Simulation summary

- Sn5ZnO6 [Pmm2], sheet, 1 layer: r2SCAN+rVV10 (remark: doubtful) ionization energy 5.38 eV
- wurtzite CdTe, (11-20) face, d_slab = 7.0 Å: PBEsol+D3(BJ) ionization energy 5.47 eV [lab value: CdTe (F-43m): ionisation energy = 5.7 eV]
- InSb, (110) face, d_slab = 6.9 Å: HSE03 ionization energy 4.87 eV [lab value: ionisation energy = 4.84 eV (single crystal, (110) face, 1x1 surface)]
- ordered CdI1.5Cl0.5, sheet: PBE ionization energy 6.52 eV